First-principles data

[r2SCAN+SOC] WAg in Pm-3m, at 6 GPa: density of states within about 0.2 eV of the Fermi energy = 1.148 states/eV per atom, mean Fermi velocity ⟨v_F⟩ = 3.709 10⁵ m/s
[r²SCAN] V₃Rh in Pm3̄n (remark: doubtful): density of states within about 0.2 eV of the Fermi energy = 0.698 states/eV per atom
[rev-vdW-DF2] Sn₃Se₅Te in Cm, on the lattice of Mo3Se5Te: density of states within about 0.2 eV of the Fermi energy = 0.460 states/eV per atom
[HSE06] Fe₃GaN in Cmcm: density of states within about 0.2 eV of the Fermi energy = 0.225 states/eV per atom, spin polarisation of the electronic states near the Fermi level = -19.57 %, max. atomic spin moment m_s = 3.241 Bohr magnetons
[rMS-RPBEl] Sc₄AuCu₂Zn in R3̄m: density of states within about 0.2 eV of the Fermi energy = 0.679 states/eV per atom
[r²SCAN] Lu₂NO in R3̄m: density of states within about 0.2 eV of the Fermi energy = 0.224 states/eV per atom, mean Fermi velocity ⟨v_F⟩ = 8.477 10⁵ m/s
[WC] NiAu in Pm3̄m: density of states within about 0.2 eV of the Fermi energy = 1.402 states/eV per atom, mean Fermi velocity ⟨v_F⟩ = 2.265 10⁵ m/s
[optPBE-vdW] CuAg₂Sn₄ in C2/m: density of states within about 0.2 eV of the Fermi energy = 0.368 states/eV per atom
[PBEsol] Hf₃IrPdIn₃ in P6̄, on the lattice of Ti3IrPdIn3: density of states within about 0.2 eV of the Fermi energy = 0.485 states/eV per atom
[LDA] TaW₂S₂Se₄ in P3m1: density of states within about 0.2 eV of the Fermi energy = 0.304 states/eV per atom
[MS-B86bl] MoSi2-type Cr₂Al, -2% uniaxial strain along [100]: density of states within about 0.2 eV of the Fermi energy = 0.755 states/eV per atom, mean Fermi velocity ⟨v_F⟩ = 3.114 10⁵ m/s
[r2SCAN+rVV10] NiBiNO in P4/nmm, at 12 GPa: density of states within about 0.2 eV of the Fermi energy = 0.218 states/eV per atom